DFT results

At the r2SCAN meta-GGA level, Sn6Fe4La (space group I-42m, No. 121) shows a density of states at the Fermi level of 0.40 per eV per atom.

At the r2SCAN meta-GGA level, Zn4AuPd3Sr2 (space group P-4m2, No. 115) shows a density of states at the Fermi level of 0.35 per eV per atom.

At the r2SCAN meta-GGA level, SnAu5Ca2 (space group I4mm, No. 107) shows a density of states at the Fermi level of 0.38 per eV per atom.

According to r2SCAN meta-GGA, TaLuB4 (space group Immm, No. 71) has a density of states at the Fermi level of 0.12 per eV per atom.

According to r2SCAN meta-GGA, Ga2Ni2La3 (space group Pbcm, No. 57) has a density of states at the Fermi level of 0.66 per eV per atom.

According to r2SCAN meta-GGA, Pd2SnGe (space group Pmn21) has a density of states at the Fermi level of 0.25 per eV per atom.

At the r2SCAN meta-GGA level, Zr3IrCu2 (space group Cmmm) shows a density of states at the Fermi level of 0.83 per eV per atom.

At the r2SCAN meta-GGA level, InRhLi2 (space group F-43m, No. 216) shows a density of states at the Fermi level of 0.33 per eV per atom.

According to r2SCAN meta-GGA, Sn2RhNi (space group P-3m1, No. 164) has a density of states at the Fermi level of 0.43 per eV per atom.

According to r2SCAN meta-GGA, Tc2Dy (space group P63/mmc, No. 194) has a density of states at the Fermi level of 1.12 per eV per atom.

At the r2SCAN meta-GGA level, Zn11AuY (space group C2/m, No. 12) shows a density of states at the Fermi level of 0.25 per eV per atom.

According to r2SCAN meta-GGA, RuCoBaP2 (space group I-4m2, No. 119) has a density of states at the Fermi level of 0.32 per eV per atom.